crystal	symmetry	theory	remark	net magnetic moment [μB/atom]
monoclinic SmMg₃Tl₂	C2/m	r2SCAN	4f moments left out	0.0